Simulation summary

Formula & Space group & System & Functional & Result & experimental value \\
\hline
CrSn$_{2}$V$_{3}$(PO$_{4}$)$_{6}$ & P1 & - & r2SCAN+U & electrons per atom (filled shells, Cr 3d) 4.0; band centre from the valence band top (filled shells, Cr 3d) -3.24 eV; electrons per atom (filled shells, Sn 5s) 1.8; band centre from the valence band top (filled shells, Sn 5s) -4.36 eV; electrons per atom (filled shells, Sn 5p) 0.9; band centre from the valence band top (filled shells, Sn 5p) -4.56 eV & - \\
Ba2PdAu4Ge3 & P-4m2 & - & r2SCAN & interband ε2 (0.5 eV) 66; interband ε2 (0.75 eV) 32; interband ε2 (1 eV) 24; interband ε2 (1.25 eV) 15; interband ε2 (1.5 eV) 14; interband ε2 (2 eV) 19 & - \\
nickel cobalt telluride (Ni$_{3}$Co$_{2}$Te$_{8}$) & C2/m & - & r2SCAN & sizes of spin moments (with spin-orbit coupling, Co) 0.36 μB & - \\
C$_{10}$H$_{6}$Te$_{2}$ & P-1 & - & r2SCAN+rVV10 & electrons per atom (filled shells, C 2p) 3.1; band centre from the valence band top (filled shells, C 2p) -5.73 eV; electrons per atom (filled shells, H 1s) 0.7; band centre from the valence band top (filled shells, H 1s) -6.87 eV; electrons per atom (filled shells, Te 5s) 1.7; band centre from the valence band top (filled shells, Te 5s) -10.51 eV & - \\
strontium manganese iridium oxide (Sr$_{2}$MnIrO$_{6}$) & I4/m & - & r2SCAN+U & shear modulus 65.9 GPa; Young's modulus 172 GPa; Poisson ratio 0.31; density 7.08 g/cm³; hydrostatic bulk modulus 150 GPa; universal anisotropy index 0.20 & - \\
C$_{14}$H$_{18}$ClNO$_{2}$ & P-1 & - & r2SCAN+rVV10 & field gradient Vzz (N) -10.8 ×10²¹ V/m²; field gradient's asymmetry (N) 0.03; quadrupole coupling size (N) 5.32 MHz; highest NQR line (N) 4.03 MHz; field gradient Vzz (Cl) 34.3 ×10²¹ V/m²; field gradient's asymmetry (Cl) 0.10 & - \\
potassium copper vanadium selenide (K$_{2}$CuVSe$_{4}$) & Fddd & - & r2SCAN+rVV10 & gap slope with pressure -4.5 meV/GPa; theoretical gap slope with log volume 0.10 eV; theoretical least direct gap slope with log volume 0.04 eV; hydrostatic bulk modulus 22.7 GPa & - \\
Fe$_{2}$Pt$_{3}$ intermetallic & Fdd2 & - & r2SCAN & electrons per atom (filled shells, Fe 3d) 6.5; band centre from the Fermi level (filled shells, Fe 3d) -3.70 eV; electrons per atom (filled shells, Pt 5d) 9.0; band centre from the Fermi level (filled shells, Pt 5d) -3.71 eV & - \\
NdBrCl2 & P21/m & - & r2SCAN+rVV10 & hole mass (at 15° from the normal to the bc plane) 1.9 m_e; hole mass (along b) 3.0 m_e; hole mass (at 15° from c) 14 m_e & - \\
MnNi$_{6}$Pt$_{12}$ intermetallic & R-3 & - & r2SCAN & nearest neighbours (Ni–Pt) 2.62 Å; nearest neighbours (Mn–Pt) 2.73 Å & - \\
Fe2RuIr9 & P4/mmm & 193Ir Mössbauer spectrum & r2SCAN & mean isomer shift against Ir metal 0.39 mm/s & - \\
hafnium iron cobalt boride (HfFeCoB$_{2}$) & I-4m2 & - & r2SCAN & permittivity at 633 nm (ε1) -0.61; permittivity at 633 nm (ε2) 20 & - \\
SrFe3(CO3)4 & R3 & - & r2SCAN+U shifted to the HSE06 gap & onset of direct absorption at 1 per μm 3.87 eV; theoretical onset above band gap 0.08 eV; onset of direct absorption at 10 per μm 6.24 eV; direct absorption at 589 nm 0.00 per μm; efficiency of an ideal solar cell 0.5 μm thick by direct absorption 0.1 % & - \\
SrIrSb & C2/m & - & r2SCAN+rVV10 & states at the Fermi level per eV per atom of its element (Sr 4d) 0.13; states at the Fermi level per eV per atom of its element (Ir 5d) 0.37; states at the Fermi level per eV per atom of its element (Sb 5s) 0.020; states at the Fermi level per eV per atom of its element (Sb 5p) 0.27 & - \\
MgHfIr$_{4}$Zn$_{2}$ intermetallic & P4/mmm & - & r2SCAN & elastic constant (C11) 345 GPa; elastic constant (C12) 114 GPa; elastic constant (C13) 168 GPa; elastic constant (C33) 296 GPa; elastic constant (C44) 117 GPa; elastic constant (C66) 66.0 GPa & - \\
lanthanum nickel manganese oxide (La$_{2}$NiMnO$_{6}$) & C2/m & - & HSE06 & sizes of the largest moments within atomic spheres (Mn) 2.72 μB; sizes of the largest moments within atomic spheres (Ni) 1.67 μB & La2NiMnO6 (double perovskite): ordered moment 3 μB (ceramic, for Mn, neutron diffraction), ordered moment 1.9 μB (ceramic, for Ni, neutron diffraction) \\
titanium oxide (Ti$_{6}$O$_{11}$) & P-1 & - & r2SCAN+U & magnetisation 0.030 T & - \\
magnesium indium arsenide (MgIn$_{2}$As$_{2}$) & P6$_{3}$/mmc & - & r2SCAN & states at the Fermi level 0.073 per eV per atom & - \\
cesium potassium indium chloride (CsKInCl$_{3}$) & C2/m & - & r2SCAN+rVV10 & theoretical band gap 1.88 eV & - \\
C$_{15}$H$_{13}$N$_{3}$ & P-1 & - & r2SCAN+rVV10 & volume 9.3 Å³/atom & - \\
MgNiAl$_{5}$ intermetallic & P4/mmm & - & r2SCAN & interband ε2 (0.5 eV) 47; interband ε2 (0.75 eV) 63; interband ε2 (1 eV) 57; interband ε2 (1.25 eV) 58; interband ε2 (1.5 eV) 43; interband ε2 (2 eV) 33 & - \\
Mg$_{2}$PtSn$_{2}$ intermetallic & P-1 & - & r2SCAN & reflectance (450 nm) 54 %; reflectance (550 nm) 52 %; reflectance (633 nm) 53 %; reflectance (650 nm) 53 % & - \\
sodium lead hafnium sulfide (Na$_{2}$Pb$_{3}$HfS$_{6}$) & C2/m & - & r2SCAN shifted to the HSE06 gap + spin-orbit coupling & refractive index at long wavelengths 2.88; electronic permittivity 8.27; refractive index at 589 nm 3.34; birefringence at long wavelengths 0.238; birefringence at 589 nm 0.406; onset of direct absorption at 1 per μm 2.12 eV & - \\
U$_{3}$F$_{12}$·H$_{2}$O & Cm & - & r2SCAN+U & sizes of spin moments (with spin-orbit coupling, U) 1.59 μB; net spin moment (with spin-orbit coupling) 5.68 μB per formula unit & - \\